o-hafnium dioxide (space group Pca2_1, no. 29), (Y(Hf)–Va(O)) defect complex, charge 0, spin 1/2, on the O site with 3 Hf at a mean 2.10 Å, about C1 symmetry, nucleus: O with 3 Hf at 2.07 to 2.16 Å and 1 Y at 3.01 Å, 4.76 Å from the atom with the most spin / DD-PBE0 on HSE06 geometries (remark: the electron may be partly the host's own) / isotropic ¹⁷O hyperfine coupling a -10.3 MHz / axial ¹⁷O hyperfine coupling b (A∥ = a + 2b) -3.35 MHz / net spin on the atom (in its Voronoi cell) 0.042 electrons
quartz (silicon dioxide) (space group P3_221, no. 154), (Sn(Si)–Zr(Si)) defect complex, charge +1, spin 1/2, about C1 symmetry, nucleus: O with 1 Si at 1.61 Å and 1 Zr at 1.89 Å, 2.55 Å from the atom with the most spin / r²SCAN on HSE06 geometries (remark: in a test radical the isotropic part was over 25% off the all-electron value) / isotropic ¹⁷O hyperfine coupling a -7.62 MHz / axial ¹⁷O hyperfine coupling b (A∥ = a + 2b) -7.83 MHz
alpha-aluminium oxide, (Ge(Al)–N(O)) defect complex, charge -1, spin 1/2, about C1 symmetry, nucleus: O with 3 Al at 1.81 to 1.94 Å and 1 Ge at 2.20 Å, 2.2 Å from the atom with the most spin / PBEsol on HSE06 geometries (remark: this charge is never the stable one) / isotropic ¹⁷O hyperfine coupling a -43.3 MHz / axial ¹⁷O hyperfine coupling b (A∥ = a + 2b) -8.18 MHz / quadrupole coupling eQVzz/h of ¹⁷O 1.94 MHz / net spin on the atom (in its Voronoi cell) 0.055 electrons
β-Ga2O3 (space group C2/m), N on O's site next to interstitial Ga, charge +1, spin 1/2, on the O site with 3 Ga at a mean 1.87 Å, about Cs symmetry, nucleus: O with 3 Ga at 1.83 to 1.85 Å, 1.85 Å from the atom with the most spin / r²SCAN on HSE06 geometries (remark: this charge is never the stable one; in a test radical the isotropic part was over 25% off the all-electron value) / isotropic ¹⁷O hyperfine coupling a -96.2 MHz / axial ¹⁷O hyperfine coupling b (A∥ = a + 2b) -8.31 MHz
ordered Hf0.5Zr0.5O2 (space group Pc, no. 7), (F(O)–Sr(Hf)) defect complex, polar orthorhombic phase, Hf and Zr in alternate (001) planes, charge 0, spin 1/2, on the O site with 2 Hf and 1 Zr at a mean 2.11 Å, about C1 symmetry, nucleus: O with 2 Hf at 2.05 to 2.13 Å and 1 Zr at 2.17 Å, 2.71 Å from the atom with the most spin / DD-PBE0 on HSE06 geometries (remark: this charge is never the stable one; the defect's images may have set the spin's place) / isotropic ¹⁷O hyperfine coupling a -4.79 MHz / axial ¹⁷O hyperfine coupling b (A∥ = a + 2b) -5.52 MHz / quadrupole coupling eQVzz/h of ¹⁷O 1.08 MHz / net spin on the atom (in its Voronoi cell) 0.031 electrons
m-zirconium oxide, Au(Zr), charge -2, spin 1/2, about C1 symmetry, nucleus: O with 4 Zr at 2.11 to 2.28 Å, 4.49 Å from the atom with the most spin / HSE06 / isotropic ¹⁷O hyperfine coupling a -4.43 MHz / axial ¹⁷O hyperfine coupling b (A∥ = a + 2b) -1.53 MHz / quadrupole coupling eQVzz/h of ¹⁷O -0.72 MHz / field-gradient asymmetry η 0.20 / net spin on the atom (in its Voronoi cell) 0.009 electrons / net s spin on the atom (in its PAW sphere) 0.001 electrons